| Formula | Space group | System | Theory | Remark | Result |
|---|---|---|---|---|---|
| IrAl | Pm3̄m, No. 221 | Mg_Al center | r2SCAN | - | relaxation volume (216-site supercell) 1.2 Å³; distance from the defect atom to the nearest Ir atom 2.64 Å; Bader charge of the Mg defect atom 1.64 e |
| W | Im3̄m, No. 229 | Zn_W center | r2SCAN | - | relaxation volume (216-site supercell) -1.8 Å³; distance from the defect atom to the nearest W atom 2.77 Å; Bader charge of the Zn defect atom 0.01 e |
| WC | P6̄m2, No. 187 | H at a vacancy trap on the W sublattice, nearest neighbors of H: 1 C | r2SCAN | rough, from a coarse k-mesh | relaxation volume -1.1 Å³ |
| fcc Rh | - | Ni_Rh–V_Rh, at the global minimum of its migration energy profile | r2SCAN | the same calculation in PBEsol missed its lab check | relaxation volume -7.1 Å³ |
| rutile GeO2 | P42/mnm | interstitial Ga, in the lowest form on its migration path | HSE06 | a rival form or path lies close; not checked against measurements | relaxation volume (charge +3, Fermi level at the valence band top) 21.3 Å³; relaxation volume (charge +3, Fermi level at the conduction band bottom) 46.7 Å³ |
| Mo | Im3̄m, No. 229 | vacancy-trapped carbon, nearest neighbors of C: 5 Mo | r2SCAN | rough, from a coarse k-mesh | relaxation volume -2.9 Å³ |
| β-Si₃N₄ | - | O_N–Oᵢ, ground-state structure at each charge state q | DD-r2SCAN | not checked against measurements | relaxation volume (charge -1, Fermi level at the valence band top) 1.8 Å³; relaxation volume (charge -1, Fermi level at the conduction band bottom) -0.4 Å³; slope of the formation energy with tensile biaxial strain in the (001) plane (charge -1, Fermi level at the valence band top) -98 meV/%; slope of the formation energy with tensile strain under uniaxial stress along [100] (charge -1, Fermi level at the valence band top, minimum over orientations) -136 meV/%; slope of the formation energy with tensile strain under uniaxial stress along [100] (charge -1, Fermi level at the valence band top, maximum over orientations) 59 meV/% |
| wurtzite AlN | - | Nᵢ center, ground-state structure at each charge state q | HSE06 | not checked against measurements | relaxation volume (charge +1, Fermi level at the valence band top) 11.6 Å³; relaxation volume (charge +1, Fermi level at the conduction band bottom) 18.6 Å³; slope of the formation energy with tensile biaxial strain in the (001) plane (charge +1, Fermi level at the valence band top) -138 meV/%; slope of the formation energy with tensile strain under uniaxial stress along [100] (charge +1, Fermi level at the valence band top, minimum over orientations) -71 meV/%; slope of the formation energy with tensile strain under uniaxial stress along [100] (charge +1, Fermi level at the valence band top, maximum over orientations) -4 meV/% |
| theta-Al₂O₃ | C2/m, No. 12 | F_O center, ground-state structure at each charge state q | HSE06 | not checked against measurements | relaxation volume (charge +1, Fermi level at the valence band top) 1.5 Å³; relaxation volume (charge +1, Fermi level at the conduction band bottom) 8.8 Å³; slope of the formation energy with tensile biaxial strain in the (001) plane (charge +1, Fermi level at the valence band top) -26 meV/%; slope of the formation energy with tensile strain under uniaxial stress along [100] (charge +1, Fermi level at the valence band top) 10 meV/% |
| HfO₂ | Pca2₁, No. 29 | F_O center, ground-state structure at each charge state q | r2SCAN | not checked against measurements | relaxation volume (charge +1, Fermi level at the valence band top) 0.4 Å³; relaxation volume (charge +1, Fermi level at the conduction band bottom) 2.2 Å³; slope of the formation energy with tensile biaxial strain in the (001) plane (charge +1, Fermi level at the valence band top) -7 meV/%; slope of the formation energy with tensile strain under uniaxial stress along [100] (charge +1, Fermi level at the valence band top) -21 meV/% |
| SiC | P6₃mc, No. 186 | Zr substituting for Si at the (0001) stacking fault, (4,1) in Zhdanov notation,, 4H stacking, Zhdanov indices ordered towards the Si face, total charge 0 e | r2SCAN (VASP) | - | relaxation volume (far from the fault) 10.8 Å³ |
| bixbyite In2O3 | Ia-3 | Sn on In's site next to a vacancy of In, in the lowest form on its migration path | PBEsol | a rival form or path lies close; not checked against measurements | relaxation volume (charge -2, Fermi level at the valence band top) 2.8 Å³; relaxation volume (charge -2, Fermi level at the conduction band bottom) -7.8 Å³ |